DFT results

At the scalar-relativistic r²SCAN level, a two-atom system of uncharged Ni and W in free space (state: lowest found, energy reference: free atoms) (remark: not checked against measurements; lacks spin-orbit coupling, which matters here) shows an energy relative to the separated atoms at R = 1.6 Å of 3.866 eV, an energy relative to the separated atoms at R = 1.8 Å of -0.425 eV and an energy relative to the separated atoms at R = 2 Å of -1.788 eV.
At the scalar-relativistic PBE0 level, a two-atom system of uncharged Cd and Pt in free space (state: lowest found, energy reference: free atoms) (remark: not checked against measurements) shows an energy relative to the separated atoms at R = 0.9 Å of 463.4 eV and an energy relative to the separated atoms at R = 1 Å of 293.0 eV.
At the scalar-relativistic CCSD(T) level, an isolated pair of neutral C and Nb atoms (lowest electronic state found, relative to the separate atoms) (remark: not checked against measurements) shows an energy relative to the separated atoms at R = 0.125 Å of 11347.8 eV, an energy relative to the separated atoms at R = 0.15 Å of 8192.7 eV, an energy relative to the separated atoms at R = 0.2 Å of 4796.4 eV, an energy relative to the separated atoms at R = 0.25 Å of 3108.4 eV, an energy relative to the separated atoms at R = 0.3 Å of 2069.7 eV and an energy relative to the separated atoms at R = 0.35 Å of 1413.3 eV.
According to scalar-relativistic ωB97M-V, an isolated pair of neutral Cu and Bi atoms (lowest electronic state found, relative to the separate atoms) (remark: not checked against measurements) has an energy relative to the separated atoms at R = 0.8 Å of 520.4 eV, an energy relative to the separated atoms at R = 0.9 Å of 322.5 eV and an energy relative to the separated atoms at R = 1 Å of 202.4 eV.